First-principles data

Calculations on Bi on Si's site at the coherent twin boundary on (111) in Si [Fd-3m] (charge +1) with r²SCAN (VASP) (remark: not checked against measurements) yield a segregation energy (on the site nearest the fault plane, negative if bound) of -0.074 eV.